DFT results

hydroxylated (101) face of α-cristobalite SiO2 with 4.9 OH nm⁻² present as single silanols, band of the symmetric C-H stretch of CH2 bonded to C and Zn (one mode per cell) at the reacting site after the step O-SiMe3* + ZnEt2 → O-ZnEt* + SiMe3Et (earlier: SiMe3(NMe2) binds at O-H and loses NMe2 as HNMe2), lateral cell size 1.6 nm² by rev-vdW-DF2 (remark: the product may have lower forms) -> mean length of the stretching bonds 1.107 Å